Simulation summary

- intermetallic TaZn2 in P63/mmc, No. 194: DFT (r2SCAN) orbital-resolved DOS at EF for Ta 5d (eV⁻¹ per Ta atom) 0.76, orbital-resolved DOS at EF for Zn 3d (eV⁻¹ per Zn atom) 0.013
- intermetallic Sc2Pd in Pnma, No. 62: DFT (r2SCAN) orbital-resolved DOS at EF for Sc 3d (eV⁻¹ per Sc atom) 1.18, orbital-resolved DOS at EF for Pd 4d (eV⁻¹ per Pd atom) 0.13
- MgFeRuP2 in I-4m2: DFT (r2SCAN) orbital-resolved DOS at EF for Fe 3d (eV⁻¹ per Fe atom) 1.08, orbital-resolved DOS at EF for Ru 4d (eV⁻¹ per Ru atom) 0.54, orbital-resolved DOS at EF for P 3p (eV⁻¹ per P atom) 0.14
- intermetallic La2Ni15Au2 in R-3m, No. 166: DFT (r2SCAN) orbital-resolved DOS at EF for La 5d (eV⁻¹ per La atom) 0.28, orbital-resolved DOS at EF for La 4f (eV⁻¹ per La atom) 0.046, orbital-resolved DOS at EF for Ni 3d (eV⁻¹ per Ni atom) 1.26, orbital-resolved DOS at EF for Au 5d (eV⁻¹ per Au atom) 0.21
- intermetallic Ca6ZnIn5 in Cmmm, No. 65: DFT (r2SCAN) orbital-resolved DOS at EF for Ca 3d (eV⁻¹ per Ca atom) 0.34, orbital-resolved DOS at EF for Zn 3d (eV⁻¹ per Zn atom) 0.005, orbital-resolved DOS at EF for In 5s (eV⁻¹ per In atom) 0.038, orbital-resolved DOS at EF for In 5p (eV⁻¹ per In atom) 0.49
- intermetallic Sc4FeGa in P-1, No. 2: DFT (r2SCAN) orbital-resolved DOS at EF for Sc 3d (eV⁻¹ per Sc atom) 0.52, orbital-resolved DOS at EF for Fe 3d (eV⁻¹ per Fe atom) 0.50, orbital-resolved DOS at EF for Ga 4s (eV⁻¹ per Ga atom) 0.015, orbital-resolved DOS at EF for Ga 4p (eV⁻¹ per Ga atom) 0.27
- Ca2Pt3InAl4 in P-4m2: DFT (r2SCAN) orbital-resolved DOS at EF for Ca 3d (eV⁻¹ per Ca atom) 0.43, orbital-resolved DOS at EF for Pt 5d (eV⁻¹ per Pt atom) 0.25, orbital-resolved DOS at EF for In 5s (eV⁻¹ per In atom) 0.044, orbital-resolved DOS at EF for In 5p (eV⁻¹ per In atom) 0.27, orbital-resolved DOS at EF for Al 3p (eV⁻¹ per Al atom) 0.49
- intermetallic Sc5Sn in Cmmm, No. 65: DFT (r2SCAN) orbital-resolved DOS at EF for Sc 3d (eV⁻¹ per Sc atom) 0.81, orbital-resolved DOS at EF for Sn 5s (eV⁻¹ per Sn atom) 0.008, orbital-resolved DOS at EF for Sn 5p (eV⁻¹ per Sn atom) 0.13
- intermetallic Ca3MgAl8 in R3m, No. 160: DFT (r2SCAN) orbital-resolved DOS at EF for Ca 3d (eV⁻¹ per Ca atom) 0.40, orbital-resolved DOS at EF for Al 3p (eV⁻¹ per Al atom) 0.34
- CrRu3Si2 in P4/mmm: DFT (r2SCAN) orbital-resolved DOS at EF for Cr 3d (eV⁻¹ per Cr atom) 0.85, orbital-resolved DOS at EF for Ru 4d (eV⁻¹ per Ru atom) 0.36, orbital-resolved DOS at EF for Si 3p (eV⁻¹ per Si atom) 0.11
- Mg2Ni5GeB2 in P4/mbm, No. 127: DFT (r2SCAN) orbital-resolved DOS at EF for Ni 3d (eV⁻¹ per Ni atom) 0.58, orbital-resolved DOS at EF for Ge 4s (eV⁻¹ per Ge atom) 0.056, orbital-resolved DOS at EF for Ge 4p (eV⁻¹ per Ge atom) 0.26, orbital-resolved DOS at EF for B 2p (eV⁻¹ per B atom) 0.42
- CoGaAl in Pnma: DFT (r2SCAN) orbital-resolved DOS at EF for Co 3d (eV⁻¹ per Co atom) 0.78, orbital-resolved DOS at EF for Ga 4s (eV⁻¹ per Ga atom) 0.029, orbital-resolved DOS at EF for Ga 4p (eV⁻¹ per Ga atom) 0.23, orbital-resolved DOS at EF for Al 3p (eV⁻¹ per Al atom) 0.19
- nickel platinum germanide Ni2PtGe in Cmcm, No. 63: DFT (r2SCAN) orbital-resolved DOS at EF for Ni 3d (eV⁻¹ per Ni atom) 0.73, orbital-resolved DOS at EF for Pt 5d (eV⁻¹ per Pt atom) 0.34, orbital-resolved DOS at EF for Ge 4s (eV⁻¹ per Ge atom) 0.062, orbital-resolved DOS at EF for Ge 4p (eV⁻¹ per Ge atom) 0.27
- copper palladium selenide CuPdSe2 in Pmna, No. 53: DFT (r2SCAN) orbital-resolved DOS at EF for Cu 3d (eV⁻¹ per Cu atom) 0.30, orbital-resolved DOS at EF for Pd 4d (eV⁻¹ per Pd atom) 0.14, orbital-resolved DOS at EF for Se 4p (eV⁻¹ per Se atom) 0.30
- Fe4Pt5Ga in P4/mmm: DFT (r2SCAN) orbital-resolved DOS at EF for Fe 3d (eV⁻¹ per Fe atom) 0.78, orbital-resolved DOS at EF for Pt 5d (eV⁻¹ per Pt atom) 0.19, orbital-resolved DOS at EF for Ga 4s (eV⁻¹ per Ga atom) 0.022, orbital-resolved DOS at EF for Ga 4p (eV⁻¹ per Ga atom) 0.15
- Cu2CrTi3(PO4)6 in P1, No. 1: r2SCAN+U orbital-resolved DOS at EF for Cu 3d (eV⁻¹ per Cu atom) 4.22, orbital-resolved DOS at EF for Cr 3d (eV⁻¹ per Cr atom) 0.047, orbital-resolved DOS at EF for Ti 3d (eV⁻¹ per Ti atom) 0.039, orbital-resolved DOS at EF for P 3p (eV⁻¹ per P atom) 0.012, orbital-resolved DOS at EF for O 2p (eV⁻¹ per O atom) 0.065